{"formula": "gas-phase dissociative ionization e⁻ + BMe3(thf) → BMe2(thf) + CH3⁺ + 2 e⁻", "case": "thf: tetrahydrofuran", "xc": "r2SCAN-D4//ωB97X-D3(BJ)", "remark": "not checked against measurements", "thermochemical threshold energy at 0 K [eV]": 14.00}